At the HSE level, the H_i–Ba_Hf pair in m-HfO2 (remark: the host may rearrange around Ba_Hf–H_i(+1)) shows a metastable charge-state transition level (0/+) referenced to the VBM of 1.46 eV and a metastable charge-state transition level (0/+) under the CBM of 4.23 eV.